Ag2I3Br (space group P-1) by r²SCAN+rVV10 -> highest zone-centre line's slope with pressure 4.40 cm⁻¹ per GPa, highest zone-centre line's Grüneisen parameter 0.60, highest Raman-active line's slope with pressure 4.09 cm⁻¹ per GPa, least Grüneisen parameter of a zone-centre line above 50 cm⁻¹ 0.59, bulk modulus under hydrostatic pressure 23 GPa, highest vibration at Γ, without the longitudinal shift 165 cm⁻¹